a-SiO2 slab with 4.1 surface OH per nm², reaction O-H* + SiMe3Cl → O-SiMe3* + HCl (SiMe3Cl = chlorotrimethylsilane), 1.45 nm² periodic slab model / ωB97M-V//r2SCAN+rVV10 (remark: r2SCAN+rVV10 missed its lab check on barriers; one patch of a glass that a learned potential made; the slab has a lower form) / activation barrier from the adsorbed state 1.46 eV / TS energy relative to separated reactants 0.58 eV
clean Si(001)-(2×1) under −3.0% biaxial strain, reaction Si2H6(g) → Si2H5* + H* (dissociative adsorption) at the two atoms of one dimer (bare Si and bare Si), 2.22 nm² simulation cell / r2SCAN+rVV10 (remark: this method missed its lab check on barriers) / activation energy from the adsorbed state 0.18 eV / transition state energy with respect to the isolated reactants -0.45 eV / E_a,rev 2.09 eV / energetic span δE, max(E_j − E_i) with state j after state i 0.18 eV
otherwise bare Si0.5Ge0.5(001)-2×1 surface, biaxially strained by −2.0% to match the in-plane lattice of Si, reaction BCl2* → BCl* + Cl* (decomposition of an adsorbed fragment; the group's Cl moves to a surface Si atom that is two bonds from its site, and its B atom bonds to a surface Ge atom that is two bonds from its site) at the two atoms of one dimer (Si-BCl2 and Si-Cl), 2.36 nm² simulation cell / r2SCAN+rVV10 (remark: this method missed its lab check on barriers; a state with two lone dangling bonds may have a lower, spin-polarized form; one random arrangement of the alloy) / forward barrier from the beginning of the reaction path 0.68 eV / E_a,rev 0.63 eV
non-crystalline Si3N4 with 4.3 surface NH2 and 4.3 surface NH per square nanometer, reaction BuNH2 → C4H11N* (in which the surface's N-Si bond parts; BuNH2 = butylamine), 1.16 nm² periodic slab model / ωB97M-V//r2SCAN+rVV10 (remark: r2SCAN+rVV10 missed its lab check on barriers; its edge-sharing tetrahedra may be unusually reactive; one patch of a glass that a learned potential made; the slab has a lower form) / activation barrier from the adsorbed state 1.03 eV / TS energy relative to separated reactants 0.11 eV